Simulation summary

HSE06 predicts that a neutral Be vacancy in Sr3BeN2O (P4/mmm) (28-atom cell, from the pure elements) (remark: doubtful: it includes the strain energy of another functional's geometry) has an energy of formation of 5.1 eV.